the study of doping limits (r2SCAN, against HSE06's band edges) gives Mg24HgZn7O32 (P4/mmm) an n-type pinning energy below the CBM of 2.45 eV and a p-type pinning level E_pin − E_VBM of -0.26 eV.

r²SCAN predicts that AcRh (Cmcm) has a calculated bandgap of 0.0 eV.

r2SCAN+U gives Ca4Ni3Cr(P2O7)4 (P1) a density ρ of 3.59 g/cc.

r²SCAN gives Pd5B2 (C2/c) a density ρ of 10.56 g/cc, an energy relative to competing phases of 8 meV atom⁻¹, a cohesive energy (E_coh) of 4.95 eV per atom and a total DOS at the Fermi energy of 0.31 per eV per atom. Experimentally, Pd5B2 (C2/c) has a density of 10.684 g/cm³ (X-ray).